Simulation summary

Compound	System	Theory	Average distance between the defect B atom and 4 neighboring N atoms [angstrom]	net μ_spin [μ_B]
wurtzite GaN	substitutional boron impurity at the gallium site paired with a substitutional manganese impurity at the gallium site, defect charge +1, C1 point symmetry	r2SCAN	1.657	3
zinc-blende BN	interstitial boron, q = +3, point group T_d	r2SCAN	1.519	0